We ran DFT-PBEsol on SrCa₂AuN (P4/mmm) and found that its elastic tensor component C33 is 96.07 GPa, its elastic tensor component C44 is 23.56 GPa, its isotropically averaged Drude plasma energy is 3.232 eV, its Drude plasma frequency for light polarized in the basal plane is 3.244 eV, its c-axis unscreened plasma energy is 3.207 eV and its direction-averaged ρλ is 23.02 10⁻¹⁶ Ω m².